Simulation summary

When Sn(NMe2)4 adsorbed on bare Cu(100) (coverage 0.99 per nm², intact) is calculated with r2SCAN+rVV10 (remark: partly dissociated, with a bond stretched by over 18%; at best metastable, as a reacted form is lower in r2SCAN+rVV10), the shortest bond from adsorbate Sn to surface Cu is 2.65 Å, the shortest bond from adsorbate N to surface Cu is 1.99 Å, the largest change in Sn-N bond length on adsorption is 0.477 Å, the largest change in C-N bond length on adsorption is 0.015 Å and the largest change in C-H bond length on adsorption is 0.014 Å.